DFT results

r2SCAN gives Au<sub>3</sub>Mg<sub>2</sub>Sc [P4/mmm, No. 123] a states at Fermi level with spin-orbit coupling of 0.39 per eV per atom. r²SCAN+rVV10 predicts that Te<sub>6</sub>Ti<sub>2</sub>V [C2/m, No. 12] has a states at Fermi level with spin-orbit coupling of 0.32 per eV per atom. r2SCAN predicts that NSn<sub>2</sub>Sr<sub>4</sub> [I4<sub>1</sub>/amd, No. 141] has a states at Fermi level with spin-orbit coupling of 0.37 per eV per atom. r2SCAN predicts that Hf<sub>5</sub>In [P-62m, No. 189] has a states at Fermi level with spin-orbit coupling of 0.60 per eV per atom. r2SCAN predicts that As<sub>3</sub>Ir<sub>6</sub>SiSr [P-6m2, No. 187] has a states at Fermi level with spin-orbit coupling of 0.39 per eV per atom. r2SCAN gives ordered Hf<sub>0.5</sub>Zr<sub>0.5</sub>CuSn<sub>2</sub> [P4mm, No. 99] a states at Fermi level with spin-orbit coupling of 0.48 per eV per atom. r2SCAN predicts that RhSnZr<sub>6</sub> [Pm-3, No. 200] has a states at Fermi level with spin-orbit coupling of 1.20 per eV per atom. r2SCAN predicts that Co<sub>4</sub>FePt<sub>5</sub> [Pmmm, No. 47] has a states at Fermi level with spin-orbit coupling of 0.66 per eV per atom and a cohesive energy with spin-orbit coupling of 5.06 eV/atom. r2SCAN predicts that Au<sub>4</sub>BiIn<sub>2</sub>Sb [I4/mmm, No. 139] has a states at Fermi level with spin-orbit coupling of 0.41 per eV per atom. r²SCAN+rVV10 gives Np<sub>2</sub>S<sub>6</sub>Tl<sub>3</sub>Zr [C2/m, No. 12] a states at Fermi level with spin-orbit coupling of 0.36 per eV per atom. r2SCAN predicts that AgAuIn [P4/nmm] has a states at Fermi level with spin-orbit coupling of 0.35 per eV per atom. r2SCAN gives Au<sub>2</sub>PbRb<sub>2</sub> [C2/c, No. 15] a states at Fermi level with spin-orbit coupling of 0.25 per eV per atom. r2SCAN predicts that CoPd6Au [P4/mmm] has a states at Fermi level with spin-orbit coupling of 1.00 per eV per atom. r2SCAN gives Cr<sub>2</sub>IrNi<sub>6</sub> [Fmmm, No. 69] a states at Fermi level with spin-orbit coupling of 1.25 per eV per atom and a cohesive energy with spin-orbit coupling of 4.52 eV/atom. r2SCAN predicts that Ag<sub>2</sub>AuGe [C2/c, No. 15] has a states at Fermi level with spin-orbit coupling of 0.30 per eV per atom. r2SCAN gives HfSc<sub>2</sub>Zr<sub>6</sub> [C2/m, No. 12] a states at Fermi level with spin-orbit coupling of 1.07 per eV per atom and a cohesive energy with spin-orbit coupling of 5.25 eV/atom.